crystal; space group; theory; result; lab value
SbSe2; C2/m, No. 12; r²SCAN+rVV10; "density 5.46 g/cm³; atomisation energy per atom 2.97 eV atom⁻¹"; -
Be2Cu2O5; P1, No. 1; r2SCAN; heat of formation -1.63 eV atom⁻¹; -
BaSnNbN3; P4/nmm; r2SCAN; cell volume per atom 17.3 Å3/atom; -
TiAl2S4; P3m1, No. 156; r²SCAN+rVV10; net magnetic moment μ 0.00 μB per atom; -
Fe2Mo; Fd-3m, No. 227; r2SCAN; heat of formation 0.15 eV atom⁻¹; -
Ni2O3; C2/m; r²SCAN+U; density 5.43 g/cm³; Ni2O3 (phase not stated): density = 4.83 g/cm³
HgCrO4; P21/c; HSE06; "calculated direct band gap 3.00 eV; calculated band gap with SOC 2.94 eV"; -
V3Hf4Mg4N11; C2/m, No. 12; r2SCAN; cell volume per atom 10.5 Å3/atom; -
palladium(II) disulfate (PdS2O7); P21/c, No. 14; vdW-DF-cx; cell volume per atom 15.5 Å3/atom; -
InTlSiF6; Fmm2, No. 42; HSE06; calculated E_gap 3.48 eV; -
MnLiGe; F-43m, No. 216; r2SCAN; heat of formation -0.18 eV atom⁻¹; -
Fe2OsAl; P4/nmm; r2SCAN; bulk modulus 193 GPa; -
GeRuO4; P21/c; r2SCAN; calculated direct band gap 0.93 eV; -
GaPd5Co2S2; I4/mmm, No. 139; r2SCAN; bulk modulus 147 GPa; -
GdNbSiN4; Cc; r2SCAN; "density 5.40 g/cm³; energy relative to the most stable decomposition products 131 meV/atom; atomisation energy per atom 6.20 eV atom⁻¹"; -
FeTaB; P-62m, No. 189; r2SCAN; heat of formation -0.56 eV atom⁻¹; -